- C2H6 on clean Cu2O(111), non-dissociative adsorption, θ = 0.81 nm⁻²: r2SCAN+rVV10 E_slab+ads − E_slab − E_ads,free -0.49 eV
- 4H-SiC (P63mc) with P on 2.78% of the Si sites (1.3×10²¹ cm⁻³), periodic array of neutral dopants, site beside 4 C (quasi-cubic), at the undoped r2SCAN lattice, site symmetry 3m, no spin-orbit coupling: TASK on r2SCAN geometries (remark: not checked against measurements; another form is close in energy, and other methods may prefer it) impurity scattering potential for electrons (rms matrix element times cell volume) at q = 0.79 Å⁻¹ and 0.40 eV from the conduction band edge 26 eV Å³
- atomic O adsorbed on hydroxylated α-Al2O3(0001), with 15.3 bridging OH per nm², adsorbate loading of 0.73 per nm²: r2SCAN+rVV10 shortest bond length between adsorbate O and surface O 1.48 angstrom, shortest O-H···O hydrogen bond length, from surface H to acceptor O 1.82 angstrom
- clean (110) surface of InP following HBr adsorption to a coverage of 6.1 molecules/nm², removal of one surface atom as PBr3(g), surface unit cell of 1.47 nm²: rev-vdW-DF2//r2SCAN+rVV10 (remark: not checked against measurements; a rebuilt layer, which a real surface needn't reach; an upper bound) energy cost of removal at the easiest site found, with any ligands abstracted from the surface 3.77 eV